Crystal, System, Method, Remark, Ferroelectric switching energy barrier [meV per formula unit]
polar orthorhombic (Pca21) ZrO2 with Pb on 3.12% of the cation sites and compensating vacancies on 1.56% of the O sites, "stress-free, one quasi-random Zr31PbO63 cell, lowest unconstrained path found for polarization reversal in 32 formula units", r2SCAN, not checked against measurements, 38.7